DFT results

- hexagonal MgIr3B in P-62m: r²SCAN dNN(Ir–B) 2.15 angstrom, shortest Mg–Mg bond length 2.83 angstrom
- La2InSn9 in P4/mmm: r²SCAN dNN(In–Sn) 3.35 angstrom, dNN(La–Sn) 3.35 angstrom, shortest Sn–Sn bond length 3.35 angstrom
- tetragonal La2IrGa7 in P-4m2: r²SCAN calculated band gap Eg 0.00 eV
- MgAg2Sb in P4/mmm: r²SCAN elastic constant C11 119 GPa, elastic constant C12 55.7 GPa, elastic constant C13 51.8 GPa, elastic constant C33 107 GPa, elastic constant C44 15.1 GPa, elastic constant C66 27.0 GPa
- NiPt3O6 in Cmmm: r2SCAN+U Pugh's ratio B/G 2.96, longitudinal sound velocity 5.41 km/s, transverse sound velocity 2.61 km/s, mean sound speed 2.93 km/s, Debye temp. 391 K, minimum lattice contribution to the thermal conductivity 1.2 W/mK
- cubic La3CoBi in Pm-3m: r2SCAN+rVV10 average Bader volume per La atom 26.1 Å^3, average Bader volume per Co atom 19.5 Å^3, average Bader volume per Bi atom 49.5 Å^3
- tetragonal CaHfIr2 in P4/mmm: r²SCAN Hf 5d electron count per atom (filled states) 3.0, centroid of the occupied Hf 5d PDOS (EF = 0) -3.45 eV, Ir 5d electron count per atom (filled states) 8.2, centroid of the occupied Ir 5d PDOS (EF = 0) -2.64 eV
- monoclinic Mg8Ir2Bi in Cm: r²SCAN average volume per atom 19.8 Å^3/atom
- GdNiAl in P-62m: r²SCAN (ρλ)_max (worst transport axis) 29.4 ×10⁻¹⁶ Ω m², spin polarization of the current 10 %
- LaNiRuP2 in I-4m2: r²SCAN (remark: metallic, and in good metals electrons carry most of the heat) Wiedemann–Franz estimate of κe at T = 300 K 5.2 W/mK, Pugh's ratio B/G 2.78, longitudinal sound velocity 5.00 km/s, transverse sound velocity 2.47 km/s, mean sound speed 2.77 km/s, Debye temp. 320 K, minimum lattice contribution to the thermal conductivity 0.83 W/mK
- HoBiBr6 in C2: r2SCAN+rVV10 electron mass 6° off the [101] direction 1.4 mₑ, electron effective mass along b 2.9 mₑ, electron mass 9° off the [10−1] direction 4.9 mₑ
- orthorhombic CsLiNpTe3 in Cmcm: r2SCAN+rVV10 absolute local spin moment on Np including SOC 3.13 Bohr magnetons
- tetragonal Ba2PdAg3Sb4 in P-4m2: r2SCAN+rVV10 density of states at the Fermi energy 0.44 per eV per atom
- rhombohedral K2CoBr6 in R-3m: r2SCAN+U+rVV10 density of states at the Fermi energy 0.48 per eV per atom
- tetragonal ZrPt9In2 in P4/mmm: r²SCAN dNN(Pt–In) 2.82 angstrom, shortest Pt–Pt bond length 2.82 angstrom, dNN(Zr–Pt) 2.82 angstrom
- Hf5Mn4Al in P4/mmm: r²SCAN principal EFG component Vzz at the Al site -0.39 ×10²¹ V/m², aluminum electric field gradient (EFG) asymmetry parameter 0.00, Al quadrupolar coupling constant CQ (absolute value) 1.38 MHz, highest Al NQR frequency 0.413 MHz
- monoclinic La4BiSb2Te in P2/m: r2SCAN+rVV10 imaginary part of the interband dielectric function at 0.5 eV 1.7, imaginary part of the interband dielectric function at 0.75 eV 0.45, imaginary part of the interband dielectric function at 1 eV 0.50, imaginary part of the interband dielectric function at 1.25 eV 2.5, imaginary part of the interband dielectric function at 1.5 eV 5.4, imaginary part of the interband dielectric function at 2 eV 8.8
- triclinic C15H10BrClO3 in P-1: r2SCAN+rVV10 Cl quadrupolar coupling constant CQ (absolute value) 68.3 MHz, highest Cl NQR frequency 34.3 MHz
- Sr6N3H2Br in P-3m1: r²SCAN in-plane electron effective mass m*ab 0.80 mₑ, electron effective mass along c 1.6 mₑ
- tetragonal Sr5In4Al in P4/mmm: r²SCAN average Bader volume per Sr atom 21.8 Å^3, average Bader volume per In atom 44.5 Å^3, average Bader volume per Al atom 41.5 Å^3
- monoclinic VSiO3 in C2/c: HSE highest V on-site moment magnitude within atom-centered spheres 2.25 Bohr magnetons
- monoclinic NaTl3Tc2O8 in C2/m: r²SCAN density of states at the Fermi energy 0.13 per eV per atom
- YRh6P4 in P-6: r²SCAN Y 4d PDOS at EF (states/eV/Y atom) 0.34, Rh 4d PDOS at EF (states/eV/Rh atom) 0.49, P 3p PDOS at EF (states/eV/P atom) 0.19
- rhombohedral KRuF6 (potassium hexafluororuthenate(V)) in R-3m: r²SCAN Ru quadrupolar coupling constant CQ (absolute value) 7.30 MHz, highest Ru NQR frequency 2.19 MHz, principal EFG component Vzz at the F site 13.7 ×10²¹ V/m², fluorine electric field gradient (EFG) asymmetry parameter 0.10